Computed values

We ran optB88-vdW//rev-vdW-DF2 on H2 adsorbed on Ru(0001) precovered with 1.3 dmbd per nm² (1.59 nm² cell, dmbd: 2,3-dimethylbutadiene) (remark: the same calculation in rev-vdW-DF2 missed its lab check on clean surfaces) and found that its adsorption energy ΔE_ads (exothermic negative) is -0.40 eV.
We ran rev-vdW-DF2//r²SCAN+rVV10 on acetic acid adsorbed on α-cristobalite SiO2(101) with 4.9 Si-CH3 per nm² (non-dissociative adsorption, θ = 0.61 nm⁻²) (remark: not checked against measurements) and found that its adsorbate binding energy E_b (more negative = stronger binding) is -0.46 eV.
We ran rev-vdW-DF2//r²SCAN+rVV10 on CO2 adsorbed on the clean MgO(100) surface (non-dissociative adsorption, θ = 0.71 nm⁻²) and found that its adsorbate binding energy E_b (more negative = stronger binding) is -0.55 eV.
When benzotriazole adsorbed on 4H-SiC(0001), with one OH on each top Si atom (non-dissociative adsorption, θ = 1.02 nm⁻²) is calculated with RPBE-D3//r²SCAN+rVV10 (remark: not checked against measurements; an idealized termination), the adsorbate binding energy E_b (more negative = stronger binding) is -0.59 eV.
When CF4 on a chlorinated rutile TiO2(110) slab with 2.6 terminal and 2.6 bridging Cl per square nanometre (non-dissociative adsorption, θ = 0.87 nm⁻²) is calculated with ωB97M-V//r²SCAN+rVV10 (remark: not checked against measurements; depends on the slab's thickness), the adsorbate binding energy E_b (more negative = stronger binding) is -0.49 eV.
When H2O on fluorinated α-Al2O3(0001) (5.1 terminal and 5.1 bridging F per nm²) (non-dissociative adsorption, θ = 0.73 nm⁻²) is calculated with HSE06-D3//r²SCAN+rVV10 (remark: not checked against measurements; a bond of the surface opens), the adsorbate binding energy E_b (more negative = stronger binding) is -1.34 eV.
When HF adsorbed on bare GaP(110) (coverage 0.80 per nm², intact) is calculated with rev-vdW-DF2//r²SCAN+rVV10 (remark: the same calculation in r2SCAN+rVV10 missed its lab check), the adsorbate binding energy E_b (more negative = stronger binding) is -0.56 eV.
We ran rev-vdW-DF2 on Mo/N-terminated β-Mo2N(001) with adsorbed CH3Br (remark: this method missed its lab check) and found that its adsorption energy ΔE_ads (exothermic negative) is -0.86 eV and its E_f [CH4(g)/HBr(g)/H2(g) reference] is -0.10 eV.